Compound, Case, Theory, Remark, Electron affinity [eV]
GeSSe, "isolated sheet, +1.5% biaxial strain in its plane", LDA, doubtful, 6.0
ordered W0.25Mo0.75O3, "isolated sheet, +2% uniaxial strain in its plane, at right angles to a shortest lattice vector, other dimensions held", HSEsol, doubtful, 8.0
Bi2Te3, "isolated sheet, +2% biaxial strain in its plane", PBE+D3, -, 4.8
Sc2Sb2S3Te3, sheet, PBE, -, 4.1
CdI2, isolated sheet, HSE06@PBE, -, 3.6
BiAsSeTe2, sheet, PBE, doubtful, 4.5
ordered Bi2S1.5Se1.5, isolated sheet, LDA, -, 5.6
Hf3Se5Te, "isolated sheet, +1.6% uniaxial strain along a shortest lattice vector, other dimensions held", HSE06@PBE, -, 4.5